Compound  Space group  System  Method  Remark  Surface energy [J/m^2]
ZrIrPtZn(100) surface  I-4m2  t_film = 8.2 Å  PET-OMAD-S (machine-learned potential)  -  2.08
VAu3(100) surface  P4/nmm  t_film = 9.3 Å  DFT (r2SCAN)  -  1.19
YScSe2(11-20) surface  R3m  t_film = 7.6 Å  hybrid DFT (HSE06)  doubtful: it includes the strain energy of another functional's geometry  0.99
Fe5Pt5Pd2  C2/m  (100) surface, 6.0 Å film  EAM (force field)  -  2.42
PtAg3(010) surface  C2/m  t_film = 8.5 Å  PET-MAD-S 1.6 (machine-learned potential)  -  1.32
Ta2V2C3  C2/m  (001) surface, 10.0 Å film  PET-OMAD-S (machine-learned potential)  -  2.32
CdSiN2(010) surface  Pna21  t_film = 13.3 Å  SCAN+rVV10  doubtful: it includes the strain energy of another functional's geometry  2.11
MgGeN2(110) surface  I-42d  t_film = 5.0 Å  hybrid DFT (HSE06)  -  1.93
La2Pd6Al(10-10) surface  P-3m1  t_film = 14.9 Å  DFT (PBEsol)  -  1.43
MgAg2TeSe4(110) surface  Imma  t_film = 5.6 Å  PET-OMat-S (machine-learned potential)  -  0.14
Ir4RhAl5(110) surface  P4/mmm  t_film = 6.3 Å  hybrid DFT (HSE06)  doubtful: it includes the strain energy of another functional's geometry  2.24
Pd3NiZn2(010) surface  Cmmm  t_film = 19.0 Å  hybrid DFT (HSE06)  doubtful: it includes the strain energy of another functional's geometry  1.28